Computed values

r2SCAN+rVV10 predicts that magnesium- and hafnium-codoped wurtzite Al0.67Sc0.33N, with 8.33% and 8.33% of cation sites occupied, respectively (fully relaxed Al24Sc16Hf4Mg4N48 supercell, one special quasi-random structure) (remark: this method missed its lab check) has an ε_∞,⊥ of 5.21 and a high-frequency relative permittivity ε_∞ along c of 5.57.
DFT (r2SCAN) gives wurtzite GaN with Sc on 16.7% of the cation sites ((0001) film at 0% biaxial strain, one quasi-random Ga40Sc8N48 cell) (remark: the same calculation in r2SCAN+rVV10 missed its lab check) an ε_∞,⊥ of 5.58 and a high-frequency relative permittivity ε_∞ along c of 5.73.